crystal & space group & case & expt. & method & remark & result \\
\hline
Ca2CuNiO6 & P4/mmm & - & - & PBE & - & density of states within about 0.2 eV of the Fermi level 0.891 states/eV per atom; spin polarisation near the Fermi level -47.78 % \\
24R-SiC & R3m & -1% biaxial strain in the (0001) plane & unstrained SiC (phase not stated): hole mass = 1 m_e & PBEsol & - & hole mass (harmonic mean over directions) 0.719 m_e; energy relative to the unstrained cell 3.985 meV/atom; mean in-plane stress, positive in tension -6.204 GPa \\
cubic SrTiO3 & Pm-3m & - & - & rigid-ion Morse (force field) & - & energy relative to the P63/mmc structure -74.17 meV/atom \\
rock-salt lanthanum monoantimonide & - & (001) plane strained biaxially by +1.5%, remaining dimensions unchanged & - & revPBE+D3(BJ)-ATM & doubtful & density of states within about 0.2 eV of the Fermi level 0.135 states/eV per atom \\
cubic strontium tin oxide & - & at a pressure of 2.5 GPa & - & MS2 & doubtful & hole mass (harmonic mean over directions) 1.025 m_e \\
tungsten trisulphide & P6/mmm & - & - & LDA & - & density of states within about 0.4 eV of the Fermi level 0.528 states/eV per atom \\
silver lanthanum double tungstate & C2/m & ε_biax = -2% in the (001) plane & - & PBEsol & - & calculated smallest direct gap 2.892 eV \\
Mn3Zn2In & P4/mmm & in the unit cell of Mn3Zn2Al & - & revPBE & - & density of states within about 0.2 eV of the Fermi level 0.655 states/eV per atom; spin polarisation near the Fermi level -43.92 %; largest spin moment on one atom 2.849 μB \\
Ti5Sn3 & P6_3/mcm & - & - & PBEsol & - & energy of formation -0.43 eV/atom \\
Y2RuAlO6 & Fm-3m & at a pressure of 20 GPa & - & r2SCAN+rVV10 & - & density of states within about 0.2 eV of the Fermi level 0.347 states/eV per atom \\
ScGe2SbS5 & P3m1 & - & - & rVV10 & - & hole mass (harmonic mean over directions) 1.324 m_e \\
elemental mercury & P6/mmm & uniaxially strained by +1.6% along [0001] & unstrained Hg (solid): band gap = 0 eV (a metal, no gap) & r²SCAN & - & calculated band gap 0.00 eV \\